## CaRh3Sn2 (space group P6mm), La substituting for Ca, 1 in 6
DFT (r2SCAN) results
unit cell dimension a: 5.786 Å
c-axis length: 4.135 Å
⟨d⟩ from the doped site to its 6 NNs: 3.023 Å
ΔV/V (per-atom volumes): 0.337 %

## Sn2GeSi (space group P63mc)
HSE12s results
electronic density of states near the Fermi level (within about 0.4 eV): 0.154 states/eV per atom

## TiRhCoSn (space group F-43m), (110) surface, 6.5 Å film
DFT-PBEsol results
remark: not the ground state
magnetization M: 0.00 Bohr magnetons per atom

## BiIn2Au3(010) surface (space group Cmcm), film thickness 11.5 Å
DFT (r2SCAN) results
electronic density of states near the Fermi level (within about 0.2 eV): 0.357 states/eV per atom

## Hf3Zr2S8Te2 (space group P-3m1), P substituting for S (site 1 of 4), 1 in 32
DFT (LDA) results
remark: doubtful: it includes the strain energy of another functional's geometry
substitution energy E_sub: 1.98 eV

## Pt4VSSe9 (space group P3m1), Sb-for-Se substitution (Sb_Se) (site 8 of 9), 1 in every 27 substituted
HSE06+D3(BJ) results
remark: doubtful: the cells may differ in a second way, such as a distortion that only some of them made, so their differences needn't come from the stated change
total spin moment ms of the cell: 3.921 μB
largest local magnetic moment (spin contribution): 1.772 μB

## zirconium vanadate (space group Pa-3), H-for-O substitution (H_O) (next to 1 V), 1 in every 28 substituted
vdW-DF-cx results
total spin moment ms of the cell: 0.999 μB
largest local magnetic moment (spin contribution): 0.733 μB

## NaO2Cl(001) surface (space group C2/c), film thickness 11.4 Å
DFT (r2SCAN) results
ionisation energy: 5.25 eV

## VNbTi(110) surface (space group P4/nmm), film thickness 6.7 Å
HSE12s results
E_vac − EF: 4.60 eV

## In4CuNi (space group P4/mmm)
DFT (r2SCAN) results
electronic density of states near the Fermi level (within about 0.2 eV): 0.340 states/eV per atom

## NbSr2N3(001) surface (space group C2/c), film thickness 6.2 Å
hybrid DFT (HSE06) results
surface energy σ: 0.91 J m⁻²

## RhPt2B (space group Pmmn)
DFT-PBEsol results
remark: without LO-TO splitting
highest phonon wavenumber at q = 0 (without LO–TO splitting): 522 cm-1

## yttrium disilicide, (10-11) surface slab, about 8 Å thick, with tin in place of the outermost silicon
rev-vdW-DF2 results
E_vac − EF: 4.19 eV

## Au2AgCsSe2 (space group C2/m), neutral vacant Ag site (VAg), 36-atom simulation cell, with respect to the elemental phases
hybrid DFT (HSE06) results
remark: doubtful: it includes the strain energy of another functional's geometry
energy of formation: 1.41 eV

## SnRhZr (space group P-62c), Bi-for-Sn substitution (BiSn), 1 in every 12 substituted
r²SCAN-L results
remark: doubtful: it includes the strain energy of another functional's geometry
substitution energy E_sub: 0.89 eV

## MgPt2In, (100) film, about 8 Å thick ({110} on the underlying tetragonal axes)
optB86b-vdW results
remark: doubtful
electronic density of states near the Fermi level (within about 0.2 eV): 0.442 states/eV per atom

## AlGaMg3N4 (space group Cc), neutral Ga-on-Al antisite defect (GaAl), supercell size: 36 atoms
DFT (r2SCAN) results
theoretical maximum bandgap in the neighbourhood of the Fermi energy: 2.586 eV
theoretical E_gap (HOMO-LUMO): 2.586 eV

## WTa11(010) surface (space group Cmmm), film thickness 6.9 Å
hybrid DFT (HSE06) results
E_vac − EF: 4.92 eV

## Pt2NiZn (space group I4/mmm), (100) surface, 7.8 Å film
MACE-MPA-0 (machine-learned potential) results
surface energy σ: 1.70 J m⁻²

## In2Pt (space group Fm-3m), Si-for-Pt substitution (SiPt), doped with 25% silicon
DFT (r2SCAN) results
electronic density of states near the Fermi level (within about 0.4 eV): 0.287 states/eV per atom

## Fe2CaBa3O9 (space group P-3m1), neutral Ca-on-Ba antisite defect (CaBa) (site 1 of 2), supercell size: 30 atoms
DFT (r2SCAN) results
mean radial displacement of the defect's first coordination shell (positive outward): -0.016 Å
maximum atomic displacement in the host lattice: 0.255 Å

## NiCo2Fe2 (space group R3m)
AM05 results
theoretical energy band gap: 0.00 eV

## NiNb(110) surface (space group P4/mmm), film thickness 9.6 Å
optB88-vdW results
electronic density of states near the Fermi level (within about 0.2 eV): 1.080 states/eV per atom

## Sc4GaC2Bi(11-20) surface (space group P-6m2), film thickness 5.0 Å
hybrid DFT (HSE06) results
remark: doubtful: it includes the strain energy of another functional's geometry
surface energy σ: 1.55 J m⁻²

## Pd2ZrSb (space group P63/mmc), Si-for-Sb substitution (SiSb), 1 in every 8 substituted
r²SCAN+D3(BJ)-ATM results
electronic density of states near the Fermi level (within about 0.4 eV): 0.495 states/eV per atom

## C3NH5Br, sheet
r²SCAN+D3(BJ)-ATM results
ionisation energy: 7.08 eV

## In2PdPtBa(100) surface (space group P4/nmm), film thickness 4.7 Å
DFT (r2SCAN) results
remark: doubtful
electronic density of states near the Fermi level (within about 0.2 eV): 0.436 states/eV per atom

## InZnPtZr (space group F-43m)
r²SCAN+SOC results
theoretical energy band gap: 0.00 eV

## NiPt4Ca2Ge3 (space group P-4m2), neutral Ge-on-Pt antisite defect (GePt) (site 3 of 3), 30-atom simulation cell, with respect to the elemental phases
hybrid DFT (HSE06) results
remark: doubtful: it includes the strain energy of another functional's geometry
energy of formation: 1.02 eV

## CuPdBr6 (space group C2/m), 2D form, 1 layer thick
r²SCAN+D3(BJ) results
largest local magnetic moment (spin contribution): 0.500 μB

## BiRhBaO6 (space group P312), neutral Rh self-interstitial (Rh_i), supercell size: 27 atoms
r²SCAN+D3(BJ) results
total spin moment ms of the cell: 3 μB
largest local magnetic moment (spin contribution): 0.549 μB

## Ag2AlTe3 (space group Cc), Sb substituting for Te (site 3 of 3), 1 in 18
WC results
remark: doubtful: the cells may differ in a second way, such as a distortion that only some of them made, so their differences needn't come from the stated change
electronic density of states near the Fermi level (within about 0.4 eV): 0.299 states/eV per atom